compound  symmetry  method  polycrystalline transverse sound velocity [km/s]  Debye temperature Θ$_{D}$ from the average sound velocity [K]
monoclinic ordered Cd$_{0.4}$Zn$_{0.6}$S$_{0.2}$Se$_{0.8}$  Cm  PBEsol  2.074  240.8
tetragonal Ni$_{2}$PdTaGe$_{2}$  P4mm  PBEsol  2.289  320.3
Y4N2Br3Cl3  Cm  PET-OMAD-S (machine-learned potential)  1.680  191.4
CsRbK2BeAs2  R3m  PET-MAD-S 1.6 (machine-learned potential)  1.400  139.7
orthorhombic CaK$_{2}$Te$_{2}$  Ibam  PBEsol  1.335  128.7
monoclinic BaAsH  P2$_{1}$/m  PBEsol  1.950  220.7
orthorhombic ordered Ba$_{0.75}$Ca$_{0.25}$Te  Cmmm  PBEsol  1.922  187.4
orthorhombic YTeF  Cmcm  r²SCAN  2.193  249.3